When NaAgBi2Te4 (P2/m) is calculated with DFT-HSE06, the calculated band gap is 0.49 eV.
When orthorhombic TlTe₂ (#47) is calculated with r²SCAN+rVV10, the volume is 33.8 Å³ per atom.